Q: What does DFT (r2SCAN) give for tetragonal Sc1 Sn1 Zr2 in P4/mmm?
A: The density is 6.43 g/cm³, the energy above competing phases is 72 meV/atom, the cohesive energy is 5.07 eV/atom and the states at Fermi level is 1.16 per eV per atom.

Q: What does DFT (r2SCAN) give for Cr3Al2B2 in Cmmm (no spin)?
A: The density is 5.26 g/cm³, the cohesive energy is 4.47 eV/atom and the states at Fermi level is 1.135 per eV per atom.

Q: What does DFT (r2SCAN) give for DyAlO3 in Pnma?
A: The density is 7.78 g/cm³ and the energy above competing phases is -10 meV/atom.
As measured, it has a density of 7.702 g/cm³ (perovskite, from unit-cell volume).

Q: What does DFT (r2SCAN) give for cubic O8 Pb6 Sn1 in F4̄3m?
A: The density is 7.13 g/cm³, the energy above competing phases is 80 meV/atom and the cohesive energy is 4.16 eV/atom.

Task: estimate the DFT (r2SCAN) result for orthorhombic Bi1 O6 Pd3 in Cmmm.
Answer: density 8.36 g/cm³, energy above competing phases 34 meV/atom, cohesive energy 3.85 eV/atom and states at Fermi level 0.24 per eV per atom

Q: What does DFT (r2SCAN) give for triclinic Ag7 Cd1 Li4 in P1̄?
A: The density is 7.39 g/cm³, the energy above competing phases is 13 meV/atom, the cohesive energy is 2.43 eV/atom and the states at Fermi level is 0.28 per eV per atom.

Q: What does DFT (r2SCAN) give for orthorhombic Ag1 C1 N3 O2 in Pbcm?
A: The density is 3.33 g/cm³, the energy above competing phases is 766 meV/atom and the cohesive energy is 4.17 eV/atom.

Q: What does r²SCAN+rVV10 give for orthorhombic Hf1 O1 Ti2 in Cmmm?
A: The density is 8.38 g/cm³, the energy above competing phases is -47 meV/atom, the cohesive energy is 6.43 eV/atom and the states at Fermi level is 0.47 per eV per atom.

Q: What does r²SCAN+rVV10 give for rhombohedral Ba4 Nb2 O12 W1 in R3m?
A: The density is 6.88 g/cm³, the energy above competing phases is -5 meV/atom and the cohesive energy is 6.60 eV/atom.

Q: What does DFT (r2SCAN) give for Sr7V4Te12O41 in P-1?
A: The density is 4.88 g/cm³, the energy above competing phases is -4 meV/atom and the cohesive energy is 4.73 eV/atom.

Q: What does DFT (r2SCAN) give for hexagonal Ge1 Tb1 Zn1 in P6₃/mmc?
A: The density is 8.15 g/cm³, the energy above competing phases is -73 meV/atom and the states at Fermi level is 0.18 per eV per atom.

Task: estimate the r²SCAN+rVV10 result for monoclinic C4 N10 O2 in P2₁/c.
Answer: density 1.83 g/cm³, energy above competing phases 588 meV/atom and cohesive energy 4.98 eV/atom

Q: What does DFT (r2SCAN) give for TaNbMo in Fmm2?
A: The density is 11.94 g/cm³, the energy above competing phases is 67 meV/atom, the cohesive energy is 6.74 eV/atom and the states at Fermi level is 0.86 per eV per atom.

Task: estimate the DFT (r2SCAN) result for trigonal Ga1 O3 Sn1 in P3̄1m.
Answer: density 5.34 g/cm³, energy above competing phases 147 meV/atom and cohesive energy 4.66 eV/atom

Q: What does r²SCAN+U give for monoclinic Li1 Mg3 O5 V1 in Cm?
A: The density is 3.82 g/cm³ and the energy above competing phases is 12 meV/atom.

Q: What does DFT (r2SCAN) give for monoclinic Fe1 Zn6 in C2/m?
A: The density is 7.57 g/cm³, the energy above competing phases is 43 meV/atom, the cohesive energy is 1.90 eV/atom and the states at Fermi level is 0.29 per eV per atom.

Task: estimate the DFT (r2SCAN) result for Li5Cu2Ge2 in P-3m1.
Answer: density 4.11 g/cm³, energy above competing phases -5 meV/atom, cohesive energy 2.92 eV/atom and states at Fermi level 0.13 per eV per atom

Q: What does DFT (r2SCAN) give for Gd5Y3O12 in I212121?
A: The density is 6.69 g/cm³, the energy above competing phases is 0 meV/atom and the cohesive energy is 7.11 eV/atom.

Q: What does r²SCAN+rVV10 give for monoclinic Cl1 I1 in P2₁/c?
A: The density is 4.02 g/cm³, the energy above competing phases is -5 meV/atom and the cohesive energy is 1.61 eV/atom.
Experiment gives Cl1 I1 (P21/c) a density of 3.66 g/cm³ (β, 273 K).

Q: What does r²SCAN+rVV10 give for orthorhombic Bi1 Cd1 Cs1 Te3 in Cmcm?
A: The density is 6.16 g/cm³, the energy above competing phases is -3 meV/atom and the cohesive energy is 2.72 eV/atom.

Task: estimate the DFT (r2SCAN) result for Sc3Pb in I4/mmm.
Answer: density 6.00 g/cm³, energy above competing phases 44 meV/atom, cohesive energy 4.08 eV/atom and states at Fermi level 0.39 per eV per atom

Q: What does DFT (r2SCAN) give for cubic C1 Nb2 in Fd3̄m?
A: The density is 7.73 g/cm³, the energy above competing phases is 129 meV/atom, the cohesive energy is 7.29 eV/atom and the states at Fermi level is 0.97 per eV per atom.
Measurements on C1 Nb2 (L'3 type, P63/mmc) find a density of 7.83 g/cm³. Measurements on C1 Nb2 (hexagonal, P63/mmc) find a cohesive energy of 8.1 eV per atom (atomization energy from thermochemical data at 298 K).

Q: What does r²SCAN+rVV10 give for Nd6DySe8 in Fm-3m?
A: The density is 6.66 g/cm³, the energy above competing phases is -2 meV/atom and the states at Fermi level is 0.37 per eV per atom.

Q: What does DFT (r2SCAN) give for orthorhombic Ca2 Cu1 Ge1 in Amm2?
A: The density is 3.66 g/cm³, the energy above competing phases is 112 meV/atom, the cohesive energy is 3.42 eV/atom and the states at Fermi level is 0.50 per eV per atom.